Calculated properties

crystal, space group, system, method, remark, result
4H-SiC, P6_3mc, "beryllium-aluminum pair (Be_Si–Al_Si), 4H polytype, charge 0, spin 1/2, on the hexagonal site of Si and the quasi-cubic site of Si, about Cs symmetry, nucleus: C with 3 Si at 1.86 to 1.87 Å and 1 Be at 2.10 Å, with the most spin, mean of 2 alike", r2SCAN on HSE06 geometries, the ground state is unsure; may be spin-contaminated; in a test radical the isotropic part was over 25% off the all-electron value, isotropic ¹³C hyperfine coupling a 62.1 MHz; axial ¹³C hyperfine coupling b (A∥ = a + 2b) 30.7 MHz
gaseous TaF5(CO), -, name: carbonylpentafluorotantalum, G0W0@ωB97X-D3(BJ)//ωB97X-D3(BJ), not checked against measurements, "binding energy of occupied level 7 (counted from the highest, with levels of like energy grouped) 17.8 eV; binding energy of occupied level 8 (counted from the highest, with levels of like energy grouped) 18.2 eV; binding energy of occupied level 9 (counted from the highest, with levels of like energy grouped) 18.6 eV; binding energy of occupied level 10 (counted from the highest, with levels of like energy grouped) 21.4 eV; binding energy of occupied level 11 (counted from the highest, with levels of like energy grouped) 36.1 eV; binding energy of occupied level 12 (counted from the highest, with levels of like energy grouped) 37.1 eV"
hexagonal La2O3, -, "germanium at the lanthanum position (Ge_La), charge 0, spin 1/2, about C3v symmetry, nucleus: La with 7 O at 2.38 to 2.76 Å, 5.22 Å from the atom with the most spin, mean of 3 alike", DFT-HSE06, this charge is never the stable one; the isotropic part lacks core polarization, principal ¹³⁹La hyperfine value (smallest in size) 8.06 MHz; principal ¹³⁹La hyperfine value (middle in size) 8.12 MHz; principal ¹³⁹La hyperfine value (largest in size) 8.61 MHz
one additional N atom incorporated in an amorphous Mo2C matrix, -, "single cell, lowest-energy configuration, local environment Mo (2.06, 2.10, 2.11, 2.13, 2.13, 2.24 Å), no ZPE", RPBE on rescaled r2SCAN geometries, not checked against measurements; a cell of the glass isn't fully settled; a learned potential made the glass, "solution energy at the most stable site (per atom, from N2 gas) -0.88 eV"
bilayer of H-MoSeTe (Te-Mo-Se from the bottom) on H-MoSeTe (Se-Mo-Te from the bottom) in AbA BaB stacking, -, "atomic planes listed from the bottom, A/B/C for anions and a/b/c for cations", r2SCAN+rVV10, not checked against measurements, computed band gap 1.25 eV
"amorphous multicomponent oxide with In, Ga and Zn cations in a mole ratio of 2:1:3", -, "O atom (bonded to 1 In, 2 Ga and 1 Zn; 3.18 Å from the defect) at interstitial H (charge -1; as a hydroxyl; nearest metals Zn at 2.5 Å, Zn at 2.5 Å, In at 2.7 Å, Ga at 2.7 Å and Zn at 3.2 Å)", DFT-r2SCAN, "not checked against measurements; a learned potential made the glass; it may ionize in a larger cell; metals trap two of the electrons, and in HSE06 such forms are almost never as stable as charge +1; without the cell's charged background, about 0.2 eV higher per unit of positive charge; with the core hole its sign may differ", initial-state O 1s binding-energy shift (relative to its element's mean in the defect-free film) 0.07 eV; initial-state O 1s binding-energy shift (relative to the same atom without the defect) -0.23 eV
"amorphous multicomponent oxide with In, Ga and Zn cations in a mole ratio of 1:1:2", -, "O atom (neighbours Ga at 1.85 Å (which has 4 O), Zn at 1.99 Å (3 O), Zn at 2.07 Å (3 O), Zn at 2.10 Å (4 O); 2.45 Å from the defect) at an O vacancy (charge 0; the missing O was bonded to 1 Ga and 3 Zn; nearest metals Ga at 1.4 Å, Zn at 1.7 Å, Zn at 1.7 Å, Zn at 2.3 Å and Zn at 3.3 Å)", LAK ΔSCF on r2SCAN geometries, not checked against measurements; a learned potential made the glass, core-level O 1s binding-energy shift (relative to its element's mean in the defect-free film) 0.14 eV
(111)-oriented silicon with hydrogen surface termination outside the reaction site, -, "band of the rock of SiH3 bonded to Si (2 modes per cell) at the reacting site after the step Si2H6(g) → Si2H5* + H* (at two neighbouring top atoms (bare Si and bare Si)), 1.2 nm² per periodic cell", r2SCAN+rVV10, not checked against measurements; the product may have lower forms, "infrared intensity (per cell, field normal to the surface) 13 km/mol"